DFT results

Compound & Space group & Case & Method & Remark & Result \\
\hline
bare amorphous InGaZnO4 & - & C atom (in CHO2; bonded to H and 2 O) of reacted HCOOH (split into CHO2 (on In and Zn) and H (on O)), coverage 0.86 per nm² & PBEsol ΔSCF on r²SCAN+rVV10 geometries & its lab check passed, but had no case like this; one small patch, and a learned potential made the glass; other products may be lower; less sure, as electrons probably drifted into a level that the hole pulls down & core-level C 1s binding energy (from the vacuum level of the adsorbate-free surface, calibrated to one measured line) 294.44 eV \\
amorphous SiO2 surface bearing 4.1 Si-CH3 groups per square nanometer & - & etch step (*O)2Si(CH3)2 + H2O(g) → (*O)2Si(CH3)(OH) + CH4(g) (H2O replacing CH3), at the Si atom initially bonded to two O (1.64, 1.65 Å) and two C (1.84, 1.85 Å), 1.85 Å bond cleaved, 1.45 nm² surface cell & RPBE//r²SCAN+rVV10 & not checked against measurements; a better way to the gas may need less; may include the release of crowding strain; one patch of a glass that a learned potential made; one site of one small amorphous model & desorption energy of the gaseous product -0.19 eV \\
InP(110) (initially clean) + 2.0 HBr(ads) per nm² & - & surface area of 1.47 nm² per cell & RPBE//r²SCAN+rVV10 & r2SCAN+rVV10 missed its lab check on level shifts & shift of the vacuum level from the unmodified surface (against the potential deep in the slab) 0.72 eV \\
AlN & - & C_N defect, charge +1, spin 1, about C1 symmetry, nucleus: N with 4 Al at 1.87 to 1.91 Å, 3.09 Å from the atom with the most spin, mean of 3 alike & PBEsol on HSE06 geometries & - & isotropic ¹⁴N hyperfine coupling a 1.40 MHz; axial ¹⁴N hyperfine coupling b (A∥ = a + 2b) 2.00 MHz; quadrupole coupling eQVzz/h of ¹⁴N 0.46 MHz; net spin on the atom (in its Voronoi cell) 0.074 electrons \\
alpha-Al2O3 & R-3c & (Cl_O + V_O) complex, charge +1, atom: O with 3 Al at 1.80 to 1.90 Å, 2.7 Å from the defect & r2SCAN & - & Bader charge of O (ground state) -1.64 e; change in the Bader charge of O (from the perfect crystal) 0.03 e \\
gas-phase oxidative addition Ru(cymene) + H2 → RuH2(cymene) & - & cymene: p-cymene & ωB97X-D3(BJ) & - & H-H distance (broken bond, in the product) 1.91 Å; H-H Mayer bond order (broken bond, in the product) 0.02; Ru-H distance (new bond in the product) 1.60 Å; Ru-H Mayer bond order (new bond in the product) 0.91; Hirshfeld charge on the Ru in the product 0.25 e \\
the reaction RuCl2(CO)3* → RuCl2(CO)2* + CO* on Ru(0001) & - & - & optB88-vdW//rev-vdW-DF2 & this method puts whole depositions too far uphill & reaction energy (each species adsorbed separately) -0.64 eV \\
Mo(CO)6 adsorbed on bare Mo(110) & - & coverage 0.89 per nm², intact & r²SCAN+rVV10 & partly dissociated, with a bond stretched by over 18% & net Bader charge on the adsorbate -3.18 e; work function change on adsorption 0.32 eV \\
CuAu-ordered Ga0.5Al0.5As & P-4m2 & Cl_As defect, alloy with ordered site occupancies & G0W0@r²SCAN + r²SCAN relaxation energies & not converged with the cell's size; not checked against measurements & transition level above valence band (+2/0) 1.33 eV \\
H/Si(001)-(2×1) with ε∥ = −3.0% & - & reaction H(g) + H* → H2(g) (abstraction by a radical) at a surface Si atom, A = 2.22 nm² per surface cell & HSE06-D3(BJ)//r²SCAN+rVV10 with a CCSD(T) cluster correction & not checked against measurements & reaction energy (from the separated reactants to the separated products) -1.09 eV; reaction energy (from the separated reactants to the adsorbed products, before desorption) -1.14 eV; desorption energy of the gaseous product 0.05 eV \\
Mg-doped wurtzite ZnO with Mg on 75% of cation sites & - & σ = 0, single SQS configuration, Mg36Zn12O48 & r2SCAN & not checked against measurements & lattice constant a 3.268 Å; lattice constant c 5.105 Å \\
gas-phase reaction Zr(CH3O)(MeCp)2(CH3) → Zr(MeCp)2(CH3) + CH3O & - & - & ωB97M(2)//PBE0-D3(BJ) & not checked against measurements & reaction enthalpy at 298 K 430.4 kJ/mol \\
monoclinic (P21/c) HfO2 & - & clamped to the polar phase's (111) plane at +1% biaxial strain, in its own lowest orientation & PBEsol & not checked against measurements & energy relative to the polar Pca21 film 18.1 meV per formula unit \\
Pd⁺ production from gas-phase PdCl⁺ by loss of atomic chlorine & - & - & ωB97M-V//ωB97X-D3(BJ) & not checked against measurements; includes a large, rough spin-orbit shift & dissociation energy at 0 K 1.29 eV \\
β-ZrF4(100) & - & reaction Zr* + 4 F* + 3 H2(g) → Zr vacancy + ZrH3F(g) + 3 HF(g) at a top Zr atom (originally bonded to 6 F), 1.54 nm² cell & RPBE//r²SCAN+rVV10 & r2SCAN+rVV10 missed its lab check on which materials etch & overall reaction energy per atom removed 7.33 eV \\
Al adatom on a free-standing GaSe monolayer containing a single top-layer Se vacancy & - & - & rev-vdW-DF2 on r²SCAN+rVV10 geometries & not checked against measurements; may not be converged; a lower state that displaces an atom of the sheet isn't counted & barrier to pass through the sheet from its deepest site 1.72 eV \\